DFT results

Crystal; Symmetry; Case; Method; Result
Ta5Rh; #65; -; PBEsol+DMFT; "largest local d moment surviving at long times in the paramagnet 0.040 μB; maximum instantaneous local moment of a d shell 1.274 μB; quasiparticle mass enhancement 1/Z 1.015"
CoGe2; Pnnm; -; PBEsol+DMFT; "largest local d moment surviving at long times in the paramagnet 0.183 μB; maximum instantaneous local moment of a d shell 1.368 μB; quasiparticle mass enhancement 1/Z 1.276"
Rb2PdF5; #123; biaxial ε_∥ = -2.4%, (100) plane; PBEsol+DMFT; "largest local d moment surviving at long times in the paramagnet 0.670 μB; maximum instantaneous local moment of a d shell 1.177 μB; quasiparticle mass enhancement 1/Z 3.930"
BaNi2Ga2; C2/m; -; PBEsol+DMFT; "largest local d moment surviving at long times in the paramagnet 0.065 μB; maximum instantaneous local moment of a d shell 0.964 μB; quasiparticle mass enhancement 1/Z 1.193"
RuCuAl4; #166; -; PBEsol+DMFT; "largest local d moment surviving at long times in the paramagnet 0.070 μB; maximum instantaneous local moment of a d shell 1.340 μB; quasiparticle mass enhancement 1/Z 1.052"
TiZr2Zn3; #123; -; PBEsol+DMFT; "largest local d moment surviving at long times in the paramagnet 0.167 μB; maximum instantaneous local moment of a d shell 1.742 μB; quasiparticle mass enhancement 1/Z 1.102"
InCrO2; R-3m; -; PBEsol+DMFT; "largest local d moment surviving at long times in the paramagnet 2.924 μB; maximum instantaneous local moment of a d shell 3.066 μB"
MnAu; #123; -; PBEsol+DMFT; "largest local d moment surviving at long times in the paramagnet 3.894 μB; maximum instantaneous local moment of a d shell 3.974 μB"